Simulation summary

cubic cobalt monosilicide (P2_13), Cl_i center, in equilibrium with Cl2 at 1 bar, compound phases excluded by r²SCAN+rVV10 on rescaled r²SCAN geometries (remark: not checked against measurements; the small cell strains the interstitial, raising its energy) → common logarithm of the equilibrium Cl-to-host atom ratio in solid solution at 100 °C -124.3, common logarithm of the equilibrium Cl-to-host atom ratio in solid solution at 400 °C -71.1, common logarithm of the equilibrium Cl-to-host atom ratio in solid solution at 800 °C -46.4
cubic vanadium (Im-3m), Cl_i center, in equilibrium with Cl2 at 1 bar, compound phases excluded by RPBE on rescaled r²SCAN geometries (remark: not checked against measurements; run without spin, though r2SCAN would give the crystal moments) → common logarithm of the equilibrium Cl-to-host atom ratio in solid solution at 100 °C -24.7, common logarithm of the equilibrium Cl-to-host atom ratio in solid solution at 400 °C -15.8, common logarithm of the equilibrium Cl-to-host atom ratio in solid solution at 800 °C -11.6
Ag (Fm-3m), interstitial Cl, under 1 bar each of HCl and H2, if no compound forms by RPBE on rescaled r²SCAN geometries (remark: not checked against measurements) → common logarithm of the equilibrium Cl-to-host atom ratio in solid solution at 100 °C -46.0, common logarithm of the equilibrium Cl-to-host atom ratio in solid solution at 400 °C -27.6, common logarithm of the equilibrium Cl-to-host atom ratio in solid solution at 800 °C -19.1
hexagonal tantalum nitride (P-6m2), Cl_i center, Cl kicks out one N and occupies its site, HCl and H2 partial pressures of 1 bar each, neglecting compound formation by r²SCAN+rVV10 on rescaled r²SCAN geometries (remark: not checked against measurements; the small cell strains the interstitial, raising its energy) → common logarithm of the equilibrium Cl-to-host atom ratio in solid solution at 100 °C -140.7, common logarithm of the equilibrium Cl-to-host atom ratio in solid solution at 400 °C -80.3, common logarithm of the equilibrium Cl-to-host atom ratio in solid solution at 800 °C -52.2